Calculated properties

Calculations on Sr3Fe2O4Cl2 in I4/mmm with r2SCAN+U yield an electron density-of-states effective mass of 4.9 m_0, an electron effective density of states (Nc) at room temperature of 2.7e+20 per cm³, a splitting between the lowest CB and the next like-spin CB of 0.02 eV, a mh* of 1.5 m_0, a DOS effective mass m*_DOS (holes) of 5.3 m_0 and an effective valence band density of states (300 K) of 3.1e+20 per cm³.
Calculations on CsBeF3 in Pnma with DFT-r2SCAN yield an electron density-of-states effective mass of 0.53 m_0, an electron effective density of states (Nc) at room temperature of 9.7e+18 per cm³, an energy separation to the next conduction band of 0.98 eV, a mh* of 10 m_0, a DOS effective mass m*_DOS (holes) of 18 m_0 and an effective valence band density of states (300 K) of 1.9e+21 per cm³.
Calculations on K2AgP in Cmcm with r2SCAN+rVV10 yield an electron density-of-states effective mass of 0.50 m_0, an electron effective density of states (Nc) at room temperature of 8.8e+18 per cm³, an energy separation to the next conduction band of 0.40 eV, a mh* of 3.1 m_0, a DOS effective mass m*_DOS (holes) of 3.1 m_0 and an effective valence band density of states (300 K) of 1.4e+20 per cm³.
With r2SCAN+U, we obtain for FeSb2O4 in P42/mbc an electron density-of-states effective mass of 1.9 m_0, an electron effective density of states (Nc) at room temperature of 6.6e+19 per cm³, a splitting between the lowest CB and the next like-spin CB of 0.15 eV, a DOS effective mass m*_DOS (holes) of 28 m_0, an effective valence band density of states (300 K) of 3.7e+21 per cm³ and a ΔE to next VB (same spin) of 0.00 eV.
Calculations on Cs2LiNd(BO3)2 in Pbcm with DFT-r2SCAN yield an electron density-of-states effective mass of 1.9 m_0, an electron effective density of states (Nc) at room temperature of 6.6e+19 per cm³, an energy separation to the next conduction band of 0.05 eV, a mh* of 5.3 m_0, a DOS effective mass m*_DOS (holes) of 6.0 m_0 and an effective valence band density of states (300 K) of 3.7e+20 per cm³.
Calculations on CsMoO(P2O7) in P21/c with r2SCAN+U yield an electron density-of-states effective mass of 27 m_0, an electron effective density of states (Nc) at room temperature of 3.4e+21 per cm³, a splitting between the lowest CB and the next like-spin CB of 0.00 eV, a mh* of 5.8 m_0, a DOS effective mass m*_DOS (holes) of 11 m_0 and an effective valence band density of states (300 K) of 8.9e+20 per cm³.
With DFT-r2SCAN, we obtain for Rb3Nd(BO3)2 in P-3m1 an electron density-of-states effective mass of 0.55 m_0, an electron effective density of states (Nc) at room temperature of 1e+19 per cm³, an energy separation to the next conduction band of 1.66 eV, a mh* of 2.6 m_0, a DOS effective mass m*_DOS (holes) of 4.2 m_0 and an effective valence band density of states (300 K) of 2.2e+20 per cm³.
Calculations on C9H8O in P21/c with r2SCAN+rVV10 yield an electron density-of-states effective mass of 6.6 m_0, an electron effective density of states (Nc) at room temperature of 4.3e+20 per cm³, an energy separation to the next conduction band of 0.00 eV, a mh* of 7.5 m_0, a DOS effective mass m*_DOS (holes) of 5.4 m_0 and an effective valence band density of states (300 K) of 3.2e+20 per cm³.
With DFT-r2SCAN, we obtain for RbAgIrF6 in C2 an electron density-of-states effective mass of 22 m_0, an electron effective density of states (Nc) at room temperature of 2.5e+21 per cm³, a splitting between the lowest CB and the next like-spin CB of 2.61 eV, an opposite-spin CB edge relative to the overall CB minimum of 2.57 eV, a mh* of 32 m_0 and a DOS effective mass m*_DOS (holes) of 19 m_0.
With r2SCAN+rVV10, we obtain for Na2AuSb in Cmcm an electron density-of-states effective mass of 0.40 m_0, an electron effective density of states (Nc) at room temperature of 6.4e+18 per cm³, an energy separation to the next conduction band of 0.18 eV, a mh* of 0.33 m_0, a DOS effective mass m*_DOS (holes) of 0.94 m_0 and an effective valence band density of states (300 K) of 2.3e+19 per cm³.
Calculations on La2Ti2O7 in Cmc21 with DFT-r2SCAN yield an electron density-of-states effective mass of 2.2 m_0, an electron effective density of states (Nc) at room temperature of 8.1e+19 per cm³, an energy separation to the next conduction band of 0.03 eV, a mh* of 4.6 m_0, a DOS effective mass m*_DOS (holes) of 9.0 m_0 and an effective valence band density of states (300 K) of 6.7e+20 per cm³.
With r2SCAN+rVV10, we obtain for Sr2CdAs2 in Cmc21 an electron density-of-states effective mass of 0.14 m_0, an electron effective density of states (Nc) at room temperature of 1.3e+18 per cm³, an energy separation to the next conduction band of 0.81 eV, a mh* of 0.46 m_0, a DOS effective mass m*_DOS (holes) of 0.56 m_0 and an effective valence band density of states (300 K) of 1.1e+19 per cm³.
With DFT-r2SCAN, we obtain for LaPS in Pnma an electron density-of-states effective mass of 0.36 m_0, an electron effective density of states (Nc) at room temperature of 5.5e+18 per cm³, an energy separation to the next conduction band of 0.39 eV, a mh* of 2.6 m_0, a DOS effective mass m*_DOS (holes) of 4.0 m_0 and an effective valence band density of states (300 K) of 2e+20 per cm³.
Calculations on CaV4O4(PO4)4 in P-1 with r2SCAN+U yield an electron density-of-states effective mass of 2.0 m_0, an electron effective density of states (Nc) at room temperature of 7e+19 per cm³, a splitting between the lowest CB and the next like-spin CB of 0.22 eV, an opposite-spin CB edge relative to the overall CB minimum of 0.38 eV, a mh* of 2.5 m_0 and a DOS effective mass m*_DOS (holes) of 1.9 m_0.
Calculations on Nb3Sb(PO4)6 in R3 with DFT-r2SCAN yield an electron density-of-states effective mass of 6.2 m_0, an electron effective density of states (Nc) at room temperature of 3.9e+20 per cm³, an energy separation to the next conduction band of 0.00 eV, a mh* of 9.8 m_0, a DOS effective mass m*_DOS (holes) of 11 m_0 and an effective valence band density of states (300 K) of 9.1e+20 per cm³.
With DFT-r2SCAN, we obtain for RbLi6NbO6 in R-3m an electron density-of-states effective mass of 7.9 m_0, an electron effective density of states (Nc) at room temperature of 5.5e+20 per cm³, an energy separation to the next conduction band of 0.09 eV, a mh* of 2.0 m_0, a DOS effective mass m*_DOS (holes) of 2.2 m_0 and an effective valence band density of states (300 K) of 7.9e+19 per cm³.
Calculations on Sc2OSe2 in C2/m with DFT-r2SCAN yield an electron density-of-states effective mass of 1.7 m_0, an electron effective density of states (Nc) at room temperature of 5.4e+19 per cm³, an energy separation to the next conduction band of 0.78 eV, a mh* of 0.74 m_0, a DOS effective mass m*_DOS (holes) of 0.77 m_0 and an effective valence band density of states (300 K) of 1.7e+19 per cm³.
With r2SCAN+rVV10, we obtain for Cs2Ca2NpS6 in C2/m an electron density-of-states effective mass of 4.7 m_0, an electron effective density of states (Nc) at room temperature of 2.6e+20 per cm³, a splitting between the lowest CB and the next like-spin CB of 0.02 eV, a mh* of 2.7 m_0, a DOS effective mass m*_DOS (holes) of 2.7 m_0 and an effective valence band density of states (300 K) of 1.1e+20 per cm³.
Calculations on K2UCl4F2 in P-1 with r2SCAN+U yield an electron density-of-states effective mass of 23 m_0, an electron effective density of states (Nc) at room temperature of 2.7e+21 per cm³, a splitting between the lowest CB and the next like-spin CB of 0.00 eV, an opposite-spin CB edge relative to the overall CB minimum of 0.65 eV, a mh* of 40 m_0 and a DOS effective mass m*_DOS (holes) of 9.9 m_0.
With r2SCAN+rVV10, we obtain for SrI2 in Pbca an electron density-of-states effective mass of 2.7 m_0, an electron effective density of states (Nc) at room temperature of 1.1e+20 per cm³, an energy separation to the next conduction band of 0.00 eV, a mh* of 2.2 m_0, a DOS effective mass m*_DOS (holes) of 7.1 m_0 and an effective valence band density of states (300 K) of 4.7e+20 per cm³.
With DFT-r2SCAN, we obtain for PdPtF6 in R-3 an electron density-of-states effective mass of 5.0 m_0, an electron effective density of states (Nc) at room temperature of 2.8e+20 per cm³, a splitting between the lowest CB and the next like-spin CB of 0.09 eV, an opposite-spin CB edge relative to the overall CB minimum of 0.90 eV, a mh* of 3.5 m_0 and a DOS effective mass m*_DOS (holes) of 4.2 m_0.
With r2SCAN+rVV10, we obtain for HgInS in C2/m an electron density-of-states effective mass of 0.70 m_0, an electron effective density of states (Nc) at room temperature of 1.5e+19 per cm³, an energy separation to the next conduction band of 0.95 eV, a mh* of 0.28 m_0, a DOS effective mass m*_DOS (holes) of 0.51 m_0 and an effective valence band density of states (300 K) of 9.1e+18 per cm³.
With r2SCAN+rVV10, we obtain for Cs2NbCl2F4 in C2/m an electron density-of-states effective mass of 8.0 m_0, an electron effective density of states (Nc) at room temperature of 5.6e+20 per cm³, a splitting between the lowest CB and the next like-spin CB of 0.50 eV, an opposite-spin CB edge relative to the overall CB minimum of 0.41 eV, a mh* of 24 m_0 and a DOS effective mass m*_DOS (holes) of 11 m_0.
With r2SCAN+rVV10, we obtain for Bi2O2IBr in P4mm an electron density-of-states effective mass of 0.49 m_0, an electron effective density of states (Nc) at room temperature of 8.7e+18 per cm³, an energy separation to the next conduction band of 0.65 eV, a mh* of 0.81 m_0, a DOS effective mass m*_DOS (holes) of 3.4 m_0 and an effective valence band density of states (300 K) of 1.6e+20 per cm³.
Calculations on Cs2CuF6 in I4/mmm with DFT-r2SCAN yield an electron density-of-states effective mass of 3.7 m_0, an electron effective density of states (Nc) at room temperature of 1.8e+20 per cm³, an opposite-spin CB edge relative to the overall CB minimum of 0.54 eV, a mh* of 22 m_0, a DOS effective mass m*_DOS (holes) of 13 m_0 and an effective valence band density of states (300 K) of 1.2e+21 per cm³.
Calculations on C14H6BiClN2O4 in P-1 with r2SCAN+rVV10 yield an electron density-of-states effective mass of 4.9 m_0, an electron effective density of states (Nc) at room temperature of 2.8e+20 per cm³, an energy separation to the next conduction band of 0.07 eV, a mh* of 4.0 m_0, a DOS effective mass m*_DOS (holes) of 5.3 m_0 and an effective valence band density of states (300 K) of 3e+20 per cm³.
With DFT-r2SCAN, we obtain for Sr2ZnMoN4 in Pmmn an electron density-of-states effective mass of 1.4 m_0, an electron effective density of states (Nc) at room temperature of 4.4e+19 per cm³, an energy separation to the next conduction band of 0.96 eV, a mh* of 2.2 m_0, a DOS effective mass m*_DOS (holes) of 3.6 m_0 and an effective valence band density of states (300 K) of 1.7e+20 per cm³.
With DFT-r2SCAN, we obtain for Na2PtO2 in Immm an electron density-of-states effective mass of 1.9 m_0, an electron effective density of states (Nc) at room temperature of 6.3e+19 per cm³, an energy separation to the next conduction band of 2.17 eV, a mh* of 2.6 m_0, a DOS effective mass m*_DOS (holes) of 7.3 m_0 and an effective valence band density of states (300 K) of 4.9e+20 per cm³.
With r2SCAN+U, we obtain for Ba3MnPu2O9 in P-3m1 an electron density-of-states effective mass of 24 m_0, an electron effective density of states (Nc) at room temperature of 2.9e+21 per cm³, a splitting between the lowest CB and the next like-spin CB of 0.00 eV, a mh* of 7.2 m_0, a DOS effective mass m*_DOS (holes) of 10 m_0 and an effective valence band density of states (300 K) of 8.3e+20 per cm³.
With DFT-r2SCAN, we obtain for NaLi2BO3 in P21/c an electron density-of-states effective mass of 0.67 m_0, an electron effective density of states (Nc) at room temperature of 1.4e+19 per cm³, an energy separation to the next conduction band of 0.75 eV, a mh* of 14 m_0, a DOS effective mass m*_DOS (holes) of 17 m_0 and an effective valence band density of states (300 K) of 1.8e+21 per cm³.
Calculations on In2VF6 in P21/c with r2SCAN+U yield an electron density-of-states effective mass of 3.8 m_0, an electron effective density of states (Nc) at room temperature of 1.9e+20 per cm³, a splitting between the lowest CB and the next like-spin CB of 0.02 eV, a mh* of 1.3 m_0, a DOS effective mass m*_DOS (holes) of 3.3 m_0 and an effective valence band density of states (300 K) of 1.5e+20 per cm³.
With r2SCAN+U+rVV10, we obtain for Cs3Mn2Cl7 in I4/mmm an electron density-of-states effective mass of 1.9 m_0, an electron effective density of states (Nc) at room temperature of 6.5e+19 per cm³, a splitting between the lowest CB and the next like-spin CB of 0.00 eV, a mh* of 6.9 m_0, a DOS effective mass m*_DOS (holes) of 8.5 m_0 and an effective valence band density of states (300 K) of 6.2e+20 per cm³.